First-principles data

According to r²SCAN+rVV10, the reaction Br* + H* → HBr(g) (recombinative desorption) at neighbouring atoms of two dimers in one row (Si-Br and Ge-H) on otherwise clean Si(001)-2×1 (2.36 nm² cell) (remark: a state with two lone dangling bonds may have a lower, spin-polarized form) has a zero-point correction to the reaction energy (to the separated products) of -0.08 eV.
At the r²SCAN+rVV10 level, the reaction RuCpEt(CO)2 → Ru(C5H5)Et(CO)* + CO (RuCpEt(CO)2 = dicarbonyl(cyclopentadienyl)(ethyl)ruthenium) at a full inhibitor layer of bis(dimethylamino)dimethylsilane (bound by SiMe2(NMe2)2 + H* → SiC4H12N* + C2H7N; 0.7 per nm²) on methylated a-SiO2 representing SiOCH, with surface densities of 2.8 nm⁻² for Si-CH3 and 1.4 nm⁻² for OH (simulation cell cross-section 1.45 nm²) (remark: not checked against measurements; from a constrained structure, not a true saddle; one patch of a glass that a learned potential made; the slab may have a lower form) shows a transition-state energy (relative to the separated reactants) of 2.31 eV, an activation barrier (from the adsorbed state) of 2.97 eV and a shift of the transition-state energy by the inhibitor (inhibited less uninhibited surface, each at its best site) of 0.95 eV.
According to GGA-PBEsol, yttrium and niobium co-doped ZrO2, antipolar orthorhombic phase (Pbca), at 12.5% and 12.5% of cation sites, respectively (zero stress, one Zr24Y4Nb4O64 special quasirandom structure (SQS)) (remark: not checked against measurements) has an energy relative to the polar Pca21 phase of -8.2 meV per formula unit.
At the PBEsol ΔSCF on r²SCAN+rVV10 geometries level, an O atom (in O3Ru; bonded to Ru, and to Si of the surface; accepting an H bond from O) of reacted RuO4 (split into O2Ru (on Si) and 2 × O (on Si)) on Si(100)-(2×1), with one OH and one H on each dimer, and every OH on the same side of the row (coverage 0.85 per nm²) (remark: its lab check passed, but had no case like this; other products may be lower; less sure, as electrons probably drifted into a level that the hole pulls down) shows a core-level O 1s binding energy (from the vacuum level of the adsorbate-free surface, calibrated to one measured line) of 534.63 eV.
According to transition-state theory on r²SCAN+rVV10 (no better than guessing on published processes), the initial uptake of bis(2,4-dimethylpentadienyl)ruthenium after the inhibitor acetylacetone (enol) (100 Pa; a layer with a one-molecule gap in each cell wherever it stays) on bare Ru(0001) versus amorphous Si3N4 with 4.3 NH2 and 4.3 NH per nm² (precursor at 10 Pa) (remark: this method missed its lab check on sticking probabilities; first steps on ideal surfaces, not a film's selectivity; one patch of a glass that a learned potential made; the slab has a lower form; this approach missed its lab check on selectivity; uptake on Ru(0001) may be too high) has a log10 of the uptake rate on Ru(0001) over that on Si3N4 (150 °C) of 13.1, a log10 of the uptake rate on Ru(0001) over that on Si3N4 (250 °C) of 9.1 and a log10 of the uptake rate on Ru(0001) over that on Si3N4 (350 °C) of 6.6.
At the r²SCAN+rVV10//rev-vdW-DF2 level, Zn atom adsorbed on the Cu(111) surface (remark: the same calculation in rev-vdW-DF2 missed its lab check) shows an adsorption energy (negative if bound) of -1.52 eV and a formation energy (against Zn(s)) of 0.16 eV.
According to ωB97M(2)//PBE0-D3(BJ), the gas-phase reaction YCp2(vinyl) → YCp2 + vinyl (remark: not checked against measurements) has a bond dissociation enthalpy at 298 K of 342.8 kJ/mol.
At the optB88-vdW//rev-vdW-DF2 level, Pt(CH3)Cp adsorbed on Si-terminated PtSi(011) (axes b < a < c) (remark: the same calculation in rev-vdW-DF2 missed its lab check; the surface itself rearranges) shows a formation energy (against Pt(s), CH4(g) and H2(g)) of 5.49 eV.
At the r²SCAN level, heavily doped GaAs (F-43m) with 3.7% substitution of As by S ([S] = 8.1×10²⁰ cm⁻³) (periodically repeated neutral dopants, lattice constants fixed at the undoped r2SCAN values) (remark: not checked against measurements) shows a change from spin-orbit coupling in the Fermi level's depth in the band (undoped host with as many electrons in rigid bands) of -0.001 eV.
At the r²SCAN+rVV10 on rev-vdW-DF2 geometries level, an ordered monolayer of the alcohol C4H10O (R-OH → RO* + H*, R = butyl, H* on a surface anion) on bare anatase TiO2(101) (remark: not checked against measurements; a small difference, which magnifies errors; at one density or more, protons moved, so the layer isn't quite the equation's product) shows a reaction energy per added molecule (on going from 2.58 to 3.45 per nm², negative if favourable) of -1.3 eV and a reaction energy per added molecule (on going from 3.45 to 5.17 per nm², negative if favourable) of -1.2 eV.
According to r²SCAN, an In atom (with a share of the trapped electrons; neighbours O at 2.17, 2.20 and 2.20 Å; nearest metal Zn at 2.54 Å; 2.87 Å from the defect) at an O vacancy (charge 0; the missing O was bonded to 2 In, 1 Ga and 1 Zn; nearest metals Ga at 2.0 Å, Zn at 2.5 Å, In at 2.6 Å, In at 2.9 Å and Zn at 3.3 Å) in InGaZnO4 in a low-density amorphous state at 4.75 g/cm³ (remark: not checked against measurements; a learned potential made the glass; with the core hole its sign may differ) has an initial-state In 1s binding-energy shift (relative to its element's mean in the defect-free film) of 0.21 eV and an initial-state In 1s binding-energy shift (relative to the same atom without the defect) of -0.14 eV.
According to scalar-relativistic r²SCAN, an isolated P⁰–Sc⁰ atom pair (lowest-energy state found, separate α and β spatial orbitals) has an expectation value of S² (0.15 Å apart) of 2.02, an expectation value of S² (0.2 Å apart) of 2.03, an expectation value of S² (0.25 Å apart) of 2.02, an expectation value of S² (0.3 Å apart) of 2.02, an expectation value of S² (0.35 Å apart) of 2.00 and an expectation value of S² (0.4 Å apart) of 2.00.
According to LAK on r²SCAN geometries, a Zn atom (neighbours O at 1.91, 1.92, 1.95 and 1.98 Å; nearest metal Zn at 2.81 Å; 2.4 Å from the defect) at interstitial H (charge +1; as a hydroxyl; nearest metals Zn at 2.4 Å, In at 2.5 Å, Ga at 2.5 Å, Ga at 2.5 Å and Zn at 2.6 Å) in amorphous In-Ga-Zn-O (In:Ga:Zn = 2:1:2) (remark: such values missed their lab check; a learned potential made the glass) has a quadrupole coupling C_Q of ⁶⁷Zn of 17.1 MHz and a field-gradient asymmetry η of 0.86.
According to PBE0-D3(BJ)//ωB97X-D3(BJ), the gas-phase dissociative electron attachment e⁻ + MoCl4(NEtMe) → MoCl4 + NEtMe⁻ (remark: not checked against measurements) has a thermochemical threshold energy at 0 K of 1.26 eV.
At the PBEsol (partly with r²SCAN force constants) + T-matrix and Boltzmann transport level, V_O in monoclinic gallium(III) oxide (threefold (two tetrahedral Ga neighbors) O site, neutral, 1e20 defects/cm³, axes b < c < a) (remark: the same calculation in r2SCAN missed its lab check; a lower structure may have been missed; this charge state may not be the stable one) shows a lattice thermal conductivity at 300 K (along a) of 11.4 W/(m K), a lattice thermal conductivity at 300 K (along b) of 19.1 W/(m K) and a lattice thermal conductivity at 300 K (perpendicular to a and b) of 15.0 W/(m K).
According to PBEsol (partly with r²SCAN force constants) + T-matrix, H on C's site in 3C-SiC (space group F-43m) (charge +1, H relaxed off the site, like an interstitial beside a vacancy) (remark: not checked against measurements; the defect's scattering is probably a little low; a weak resonance can come from the cell's size; from a small supercell, whose images affect the defect strongly) has a resonant phonon-scattering frequency of 4.3 THz.
At the r²SCAN ΔSCF on r²SCAN+rVV10 geometries level, an O atom (bonded to 3 Ti of the surface) of reacted OH (split into O (on Ti) and H2O (with OH from the slab, with no bond to the surface)) on O-terminated TiN(111) (1 ML of O on the sites of the next N layer, with H on one third of the O atoms) (θ = 1.08 nm⁻²) (remark: its lab check passed, but had no case like this; an idealized termination; other products may be lower) shows a core-level O 1s binding energy (from the Fermi level, calibrated to one measured line) of 530.08 eV.
At the r²SCAN on r²SCAN+rVV10 geometries level, the reaction Ge-O + H2O → Ge-OH + H-O of one molecule with one Ge-O bond in GeO2 (amorphous) (local geometry of one site picked for low-energy transition and final states: 1.77 Å bond from the attacked Ge (4 O ligands) to the leaving O (bound to 2 Ge, 114° apart)) (remark: the same calculation in r2SCAN+rVV10 missed its lab check on reaction energies; a learned potential made the glass) shows a reaction energy (from the free gas and the empty glass, negative if favourable) of -0.68 eV.
At the optB86b-vdW level, an antiparallel bilayer of SnS2 midway between AbC AcB and AbC BaC stacking (under a vertical pressure of 8 GPa, sites lettered from the bottom, anions in capitals) (remark: not checked against measurements; sensitive to the choice of valence shells) shows an energy (enthalpy) relative to AbC AcB stacking of 91.52 meV per unit cell and an interlayer spacing between the facing atomic planes of 2.413 Å.
At the r²SCAN+rVV10//rev-vdW-DF2 level, PF3 adsorbed on Ru(0001) precovered with 5.9 CO per nm² (1.02 nm² cell) (remark: the same calculation in rev-vdW-DF2 missed its lab check on clean surfaces) shows an adsorption energy (negative if bound) of -2.17 eV and a change in adsorption energy from the clean surface (positive if weaker) of 0.07 eV.
At the r²SCAN level, a Zn atom (bonded to 4 O; to 5 O without the defect; 2.12 Å from the defect) at interstitial H (charge -1; as a hydroxyl; nearest metals Zn at 2.1 Å, In at 2.4 Å, Zn at 2.5 Å, Zn at 2.6 Å and Zn at 2.9 Å) in amorphous In-Ga-Zn-O (In:Ga:Zn = 5:1:6) (remark: not checked against measurements; a learned potential made the glass; the structure isn't a minimum in HSE06; it may ionize in a larger cell; metals trap two of the electrons, and in HSE06 such forms are almost never as stable as charge +1; includes a lasting rearrangement of the glass; without the cell's charged background, about 0.2 eV higher per unit of positive charge; with the core hole its sign may differ) shows an initial-state Zn 1s binding-energy shift (relative to its element's mean in the defect-free film) of 0.54 eV and an initial-state Zn 1s binding-energy shift (relative to the same atom without the defect) of 0.43 eV.
At the ωB97M-V//r²SCAN+rVV10 level, the ligand transfer F* + Al(CH3)3 → CH3* + AlF(CH3)2, which hands CH3 to a top Li atom (originally bonded to 5 F) on LiF(100) (1.18 nm² cell) (remark: r2SCAN+rVV10 missed its lab check on barriers; a lower path may exist; no saddle was found; the ligand ends on another atom) shows an activation barrier (from the adsorbed state) of 2.60 eV.
According to ωB97M-V//r²SCAN+rVV10, the reaction O-H* + Ru(EtCp)2 → O-Ru(EtCp)* + EtCpH (Ru(EtCp)2 = bis(ethylcyclopentadienyl)ruthenium) at a full inhibitor layer of ethanol (bound by EtOH + OH* → C2H5O* + H2O; 5.4 per nm²) on a-Al2O3 with an OH site density of 7.2 sites/nm² (simulation cell cross-section 1.11 nm²) (remark: not checked against measurements; one patch of a glass that a learned potential made; the slab has a lower form) has a reaction energy (from the separated reactants to the separated products) of 2.66 eV.
According to HSE, Mg on Al's site in zinc-blende AlAs (space group F-43m) (charge -1) has a distance from Mg to As (the 4 nearest As) of 2.55 Å and a stretching force constant between Mg and As (the 4 nearest As) of 4.8 eV/Å².
At the r²SCAN level, interstitial H near the interface of SiO2 on the polar faces of 4H-SiC (1.5 Å into the amorphous SiO2 from interface 2, the C face, (000-1), of 4H-SiC against SiO2, bonded to 2 O at charge +1, bonded to 1 O at charge -1, Fermi level at the VBM of 4H-SiC, against H2 molecules) (remark: one site in one model; includes a wider rearrangement of the stack; the H stays a proton, with its electrons on the stack's own atoms; not converged with the cell's size; its depth differs with its charge; not checked against measurements) shows a formation energy (charge -1) of 1.94 eV.
According to GGA-PBEsol, interstitial B at the Σ5 (310)[001] symmetric tilt grain boundary in fluorite CoSi2 (1.12 at/nm² of solute) (remark: not checked against measurements; a lower structure may exist) has a segregation energy from the same sort of site in bulk CoSi2 (negative if bound) (most stable site) of -2.42 eV.
At the r²SCAN level, Ta at the Σ17 (530)[001] symmetric tilt grain boundary in bcc Mo (most stable site, one solute atom per 0.87 nm²) shows a shortest Ta-Mo distance from the solute of 2.71 Å, a Bader charge of the Ta solute of 0.68 e and a Voronoi volume of the Ta solute of 18.1 Å³.
According to RPBE//rev-vdW-DF2, the elementary step RhCl(PF3)2* → Rh(PF3)2* + Cl* on Cl-covered Rh(111) with 2.5 preadsorbed Cl atoms per nm² (cell cross-section 1.57 nm^2) has an energy of the transition state relative to the gas-phase reactant of -1.43 eV and an energy of the transition state less that on the clean surface, both relative to the gas of 0.18 eV.
At the DD-PBE0 level, H_i defect in amorphous In-Zn oxide, cation ratio In:Zn = 1:3 (averaged across sites) (remark: a learned potential made the glass; not checked against measurements; only 7 of 28 sites gave a value; in r2SCAN it would probably ionise first at some sites; a larger cell would probably lower r2SCAN's barrier at most sites) shows a lowest single-hop barrier (charge -1, from H on metal to a hydroxyl) of 1.06 eV.
At the optB88-vdW//rev-vdW-DF2 level, the reaction Ni(dmap)2(g) + 1/2 Si2Cl6(g) → NiSi(s) + CH3N(CH3)CH2C(CH3)O(g) + CH3NCH2(g) + 3/2 C2H2(g) + 3 HCl(g) + H2O(g) (dmap: 1-dimethylamino-2-propoxide) (remark: this method missed its lab check, putting depositions too far uphill) shows an electronic reaction energy of 6.90 eV, a reaction free energy with each gas at 1 bar (200 °C) of 1.39 eV, a reaction free energy with each gas at 1 bar (300 °C) of 0.38 eV and a reaction free energy with each gas at 1 bar (400 °C) of -0.62 eV.
At the PBE0-D3(BJ)/SMD//B3LYP-D4 with 12 explicit outer waters level, the aqueous half-reaction [Co(NH3)3(H2O)3]³⁺ + e⁻ ⇌ [Co(NH3)3(H2O)3]²⁺ (remark: the method's mean absolute error on like measurements is 0.19 V; a species may have a lower form) shows a standard reduction potential vs SHE of 1.25 V.
At the HSE level, monoclinic HfO2 (P21/c) containing Mo substituents at 12.5% of cation sites, with charge neutrality kept by cation vacancies at 6.25% of cation sites (zero stress, one Hf26Mo4O64 special quasirandom structure (SQS)) (remark: not checked against measurements) shows a calculated band gap (counting any defect levels) of 3.28 eV.